[DFT (PBEsol)] S diffusion along the coincidence interface of Cu(111) with O-terminated α-quartz SiO2(0001), matched at 4:1 surface cells, rotated by 0°, SiO2 strained by 2.8% and 2.8% (remark: the same calculation in r2SCAN missed its lab check; an idealized interface; may depend on the cell's width): sulfur interstitial or interstitialcy migration barrier in the [-101] direction = 1.11 eV, sulfur interstitial or interstitialcy migration barrier in the [1-21] direction = 1.18 eV